First-principles data

Task: estimate the r2SCAN+SOC result for C$_{15}$H$_{16}$O$_{4}$S (P-1, triclinic).
Answer: electronic band gap at the r2SCAN+SOC level 3.26 eV

Q: What does r2SCAN+SOC give for Zr2ON2 (I4/mmm)?
A: The electronic band gap at the r2SCAN+SOC level is 2.04 eV.

Q: What does r2SCAN+SOC give for Zn2GeAs4 (Pnma)?
A: The electronic band gap at the r2SCAN+SOC level is 0.64 eV.

Q: What does r2SCAN+SOC give for AgCsSiAs$_{2}$ (Cmme, orthorhombic)?
A: The electronic band gap at the r2SCAN+SOC level is 0.79 eV.

Task: estimate the r2SCAN+SOC result for YSeF (Cmcm, orthorhombic).
Answer: electronic band gap at the r2SCAN+SOC level 2.80 eV

Q: What does r2SCAN+SOC give for Fr2NaCoH6 (P-3m1)?
A: The electronic band gap at the r2SCAN+SOC level is 2.22 eV.

Task: estimate the r2SCAN+SOC result for CHN$_{5}$O$_{2}$ (P2$_{1}$, monoclinic).
Answer: electronic band gap at the r2SCAN+SOC level 3.49 eV

Q: What does r2SCAN+SOC give for C$_{11}$H$_{14}$ClNOS (P2$_{1}$, monoclinic)?
A: The electronic band gap at the r2SCAN+SOC level is 2.68 eV.

Task: estimate the r2SCAN+SOC result for α-Zr$_{2}$O$_{9}$P$_{2}$.
Answer: electronic band gap at the r2SCAN+SOC level 4.88 eV

Q: What does r2SCAN+SOC give for La$_{4}$K$_{5}$Si$_{4}$O$_{16}$F (I-4, tetragonal)?
A: The electronic band gap at the r2SCAN+SOC level is 5.52 eV.

Q: What does r2SCAN+SOC give for SrLiP (P6$_{3}$/mmc, hexagonal)?
A: The electronic band gap at the r2SCAN+SOC level is 1.73 eV.

Q: What does r2SCAN+SOC give for C$_{16}$H$_{16}$HgN$_{2}$O$_{8}$S$_{2}$ (P-1, triclinic)?
A: The electronic band gap at the r2SCAN+SOC level is 2.56 eV.

Task: estimate the r2SCAN+SOC result for Mo$_{2}$ZrO$_{8}$ (P-31c, trigonal).
Answer: electronic band gap at the r2SCAN+SOC level 3.46 eV

Task: estimate the r2SCAN+SOC result for Rb3InSb2 (Ibam).
Answer: electronic band gap at the r2SCAN+SOC level 0.95 eV

Task: estimate the r2SCAN+SOC result for Cs2PtI2Br4 (I4/mmm).
Answer: electronic band gap at the r2SCAN+SOC level 0.64 eV

Q: What does r2SCAN+SOC give for C4H10BaN8O6 (P-1)?
A: The electronic band gap at the r2SCAN+SOC level is 2.22 eV.